cubic Co8Fe4AlSi3 (Pm-3m)
functional: DFT (r2SCAN)
formation energy: -0.45 eV/atom

cubic Sr2ScAuO6 (Fm-3m)
functional: MACE-MPA-0 (machine-learned potential)
formation energy: -2.20 eV/atom

CsRb2ReO4 (I-42m)
functional: hybrid DFT (HSE06)
formation energy: -1.63 eV/atom

tetragonal Ba4SbTe2I (I4/mmm)
functional: DFT (LDA)
formation energy: -1.68 eV/atom

monoclinic In3GaTeSe3 (Pm), ordering with Pm symmetry, 33% of pairs unlike
functional: PET-OMAD-S+D3(BJ) (machine-learned potential)
formation energy: -0.36 eV/atom

rhombohedral Hf3ZrSe8 (R-3m)
functional: BEEF-vdW
remark: doubtful: it includes the strain energy of another functional's geometry
formation energy: -1.31 eV/atom

tetragonal CrNi6Al (P4/mmm)
functional: AM05
remark: doubtful: it includes the strain energy of another functional's geometry
formation energy: -0.26 eV/atom

monoclinic Y6ScInN8 (C2/m)
functional: DFT (r2SCAN)
formation energy: -1.77 eV/atom

monoclinic Mg2ZrTiN4 (P2/m)
functional: RPA@r²SCAN
formation energy: -1.45 eV/atom

orthorhombic WTiPt2 (Cmmm)
functional: DFT (r2SCAN)
formation energy: -0.61 eV/atom

tetragonal Sc4FeAl3 (P4/mmm)
functional: PET-OMat-S (machine-learned potential)
formation energy: -0.39 eV/atom

tetragonal Hf2ZrNi4Sb4 (I-42m)
functional: MACE-MPA-0 (machine-learned potential)
formation energy: -0.59 eV/atom

CoAu2CuSn4 (P3m1)
functional: DFT (PBEsol)
formation energy: -0.15 eV/atom

cubic HfMn4Zn (F-43m)
functional: PET-OMat-S (machine-learned potential)
formation energy: -0.10 eV/atom

trigonal Pb7Sn2 (P-31m)
functional: DFT (PBEsol)
formation energy: -0.01 eV/atom

orthorhombic AuCuS (Cmcm)
functional: PET-OMAD-S (machine-learned potential)
formation energy: -0.08 eV/atom

SnC (P-6m2)
functional: WC
remark: doubtful: it includes the strain energy of another functional's geometry
formation energy: 1.58 eV/atom

hexagonal BaRu3Ni2 (P6/mmm)
functional: PET-OMat-S (machine-learned potential)
formation energy: 0.40 eV/atom

orthorhombic SrLuF5 (Immm)
functional: hybrid DFT (HSE06)
formation energy: -4.12 eV/atom

AlB6N7 (R3)
functional: hybrid DFT (HSE06)
formation energy: -1.25 eV/atom

rhombohedral FeCo2Ni2 (R3m)
functional: mBEEF
remark: doubtful: it includes the strain energy of another functional's geometry
formation energy: 0.00 eV/atom

rhombohedral SnGe3Se2Te2 (R3m)
functional: N12
remark: doubtful: it includes the strain energy of another functional's geometry
formation energy: -0.17 eV/atom

AlGa4Sb3As2 (R3m)
functional: DFT (r2SCAN)
formation energy: -0.29 eV/atom

hexagonal Ca2Cu2PAs (P-6m2)
functional: hybrid DFT (HSE06)
remark: doubtful: it includes the strain energy of another functional's geometry
formation energy: -0.94 eV/atom